First-principles data

At the PBE+D3(BJ) level, Au7CsRb3Sn2 (space group R3m) (remark: doubtful: it includes the strain energy of another functional's geometry) shows an energy of mixing from Cs4Au7Sn2 and Rb4Au7Sn2 in the R-3m structure of -7.144 meV/atom.
According to PBE+D3(BJ), Cs3RbAu7Sn2 (space group R3m) (remark: doubtful: it includes the strain energy of another functional's geometry) has an energy of mixing from Cs4Au7Sn2 and Rb4Au7Sn2 in the R-3m structure of -4.769 meV/atom.
According to LAK, Au7Cs2Rb2Sn2 (space group R3m) (remark: doubtful: it includes the strain energy of another functional's geometry) has an energy of mixing from Cs4Au7Sn2 and Rb4Au7Sn2 in the R-3m structure of 0.408 meV/atom.